Simulation summary

Formula & Symmetry & Theory & Reflectance trough wavelength [nm] & R$_{min}$ at the reflectivity dip [%] \\
\hline
Ca$_{3}$Zn$_{8}$Al & R3m & r²SCAN & 720 & 74 \\
MgRh$_{2}$Ga & Fm$\bar{3}$m & r²SCAN & 440 & 42 \\